First-principles data

Crystal & Symmetry & Case & Functional & Result \\
\hline
VTc & Pm-3m & - & DFT-r2SCAN & ρ(300 K) 6 μΩ·cm \\
SrSnS2 & Pm & - & r2SCAN+rVV10, averaged at 300 K & average hole effective mass 0.24 m0 \\
NbV2Al & P42/mmc & - & the learned potential PET-OMATPES, at its own relaxed structure and not DFT's & MLFF-relaxed volume 15.29 Å^3/atom; formation energy after relaxation with a machine-learned potential only -0.128 eV atom⁻¹; ML-predicted energy above hull at the ML-relaxed geometry 95 meV atom⁻¹ \\
UAl3C3 & P63/mmc & - & DFT-r2SCAN & rms Fermi velocity 3.87 10⁵ m/s \\
Ti2(CN2)N2 & P-3m1 & - & r2SCAN+rVV10 & net spin moment 0.0 Bohr magnetons per atom \\
PdPtSeBr2 & Imm2 & - & DFT-HSE06 & calculated minimum vertical gap between the valence and conduction bands 1.89 eV \\
KW2O6 & P4/mmm & - & DFT-r2SCAN & energy above the convex hull of competing phases 35 meV atom⁻¹; Fermi-level density of states 0.15 per eV per atom \\
ScCrC2 & P63/mmc & compare: elements & DFT-PBEsol & PBEsol equilibrium volume 10.02 Å^3/atom; energy of formation ΔE_f (GGA-PBEsol) -0.439 eV atom⁻¹; largest atomic magnetic moment calculated with the PBEsol functional 0.00 μ_B \\